First-principles data

formula, case, method, remark, lower limit of the log10 uptake rate ratio (bare Ge/SiO2) at 500 °C, lower limit of the log10 uptake rate ratio (bare Ge/SiO2) at 600 °C, "upper-bound log10 relative uptake rate on clean, unpassivated Ge with respect to SiO2 at 500 °C", "upper-bound log10 relative uptake rate on clean, unpassivated Ge with respect to SiO2 at 600 °C"
bare Ge(100)-p(2x2) slab with buckled dimers compared with an amorphous SiO2 slab terminated by 4.1 OH per nm², "initial uptake of methylsilane with no inhibitor, P_prec = 10 Pa", transition-state theory on r2SCAN+rVV10 (no better than guessing on published processes), "this method missed its lab check on sticking probabilities; first steps on ideal surfaces, not a film's selectivity; one patch of a glass that a learned potential made; the limits are for a further step that takes 1 s or no time; the slab has a lower form; this approach missed its lab check on selectivity", 4.7, 2.9, 6.4, 5.8